First-principles data

Calculations on a Ge dopant on a C site (GeC) in ytterbium nickel borocarbide (YbNi₂B₂C) (space group I4/mmm, #139) (1/5 substitution) with AM05 (remark: doubtful: it includes the strain energy of another functional's geometry) yield a substitution energy of 2.08 eV. With DFT-HSE06, we obtain for Ni substituting for Ru (next to 1 Hf and 7 Sc) in Sc2HfRu3 (space group P-3m1) (1 in 18) (remark: doubtful: it includes the strain energy of another functional's geometry) a substitution energy of 0.00 eV. With DFT-r2SCAN, we obtain for In substituting for Ga in GaAl2P2Sb (space group I-4m2) (1 in 5) a substitution energy of 0.13 eV. With TM, we obtain for a Sr dopant on an In site (SrIn) (3-fold site) in In₃Se₄ (space group R-3m, #166) (1/12 substitution) (remark: doubtful: it includes the strain energy of another functional's geometry) a substitution energy of -2.21 eV. With DFT (LDA), we obtain for a Ga dopant on a Sn site (GaSn) in SnNi₃ (space group P6₃/mmc, #194) (1/6 substitution) (remark: doubtful: it includes the strain energy of another functional's geometry) a substitution energy of -0.66 eV. With r2SCAN+SOC, we obtain for a Re dopant on a Zr site (ReZr) in Zr₃O (space group P6₃22, #182) (1/18 substitution) a substitution energy of 2.29 eV. With PET-OMat-S (machine-learned potential), we obtain for a Se dopant on a P site (SeP) in Al₄InPAs₄ (space group Cm, #8) (1/5 substitution) a substitution energy of -0.15 eV. Calculations on Br substituting for Te in Cd4S3Te (space group Cm) (1 in 4) with DFT-r2SCAN yield a substitution energy of 0.16 eV. With DFT-HSE06, we obtain for an Al dopant on a B site (AlB) in iridium monoboride (IrB) (space group P6₃/mmc, #194) (1/16 substitution) (remark: doubtful: it includes the strain energy of another functional's geometry) a substitution energy of 0.84 eV. With DFT-HSE06, we obtain for a Sn dopant on a vanadium site (Sn_V) (12-fold site) in VLaOSe₂ (space group C2/m, #12) (1/6 substitution) a substitution energy of 3.21 eV. Calculations on an Au dopant on a Mg site (AuMg) in Ag₄MgCa (space group F-43m, #216) (1/4 substitution) with DFT-r2SCAN yield a substitution energy of -0.30 eV. With DFT-r2SCAN, we obtain for a Mg dopant on a Zn site (MgZn) in strontium zinc silicate (Sr₂ZnSi₂O₇) (space group P-42₁m, #113) (1/4 substitution) a substitution energy of -2.71 eV. With SevenNet-0 (machine-learned potential), we obtain for S substituting for O (4-fold site) in Cu2ZnSiO4 (space group C2/m) (1 in 16) a substitution energy of 3.38 eV. Calculations on Rb substituting for Ba in BaSrHfZrO6 (space group P21) (1 in 4) with DFT-r2SCAN (remark: doubtful: it includes the strain energy of another functional's geometry) yield a substitution energy of 4.84 eV. With WC, we obtain for an Au dopant on a Pd site (AuPd) (12-fold site) in Pd₃SrP (space group C2/m, #12) (1/18 substitution) (remark: doubtful: it includes the strain energy of another functional's geometry) a substitution energy of 0.46 eV. Calculations on a Li dopant on a Hg site (LiHg) in InHg₂AgTe₄ (space group I-42m, #121) (1/8 substitution) with DFT-HSE06 (remark: doubtful) yield a substitution energy of -0.56 eV. Calculations on a Bi dopant on a Sn site (BiSn) (site 4 of 4) in Sn₈Cu₃Au₅ (space group P-3m1, #164) (1/24 substitution) with DFT-r2SCAN yield a substitution energy of 0.33 eV. With vdW-DF3-opt1, we obtain for a Sb dopant on a Se site (SbSe) in Y₂CSe (space group P6₃/mmc, #194) (1/8 substitution) (remark: doubtful: it includes the strain energy of another functional's geometry) a substitution energy of 2.99 eV. With BEEF-vdW, we obtain for Ti substituting for Bi in BaCuBiTe3 (space group P-1) (1 in 6) (remark: doubtful: it includes the strain energy of another functional's geometry) a substitution energy of -0.82 eV. With DFT-r2SCAN, we obtain for Au substituting for Ir (site 1 of 3) in La2Ir4NiGe3 (space group P-4m2) (1 in 12) a substitution energy of 1.17 eV. With PET-OMat-S (machine-learned potential), we obtain for a Fe dopant on a Ta site (FeTa) (next to 5 Se and 1 Te) in W₂Ta₂Se₇Te (space group Pm, #6) (1/4 substitution) (remark: doubtful: it includes the strain energy of another functional's geometry) a substitution energy of 1.99 eV. With DFT (LDA), we obtain for Cd substituting for Pd in PdAu7 (space group Fm-3m) (1 in 4) (remark: doubtful: it includes the strain energy of another functional's geometry) a substitution energy of -0.02 eV. With MS1, we obtain for a La dopant on an Y site (LaY) (next to 6 Se) in ordered YSe₀.₇₅S₀.₂₅ (space group Pm-3m, #221) (1/16 substitution) (remark: doubtful: it includes the strain energy of another functional's geometry) a substitution energy of -0.26 eV. Calculations on a Mg dopant on an Al site (MgAl) in Al₂Ru (space group I4/mmm, #139) (1/18 substitution) with DFT-r2SCAN yield a substitution energy of 1.05 eV.